Simulation summary

tetragonal Pd₃AuZn₄ (P4/mmm, tetragonal) by LDA+SOC (remark: doubtful: it includes the strain energy of another functional's geometry) -> E_form -0.47 eV atom⁻¹
cubic Ba₂AuP (Fm-3m, cubic) by r2SCAN -> length of lattice vector a 7.877 Å, density 6.832 g/cc, average distance from each atom to its closest neighbor 3.411 Å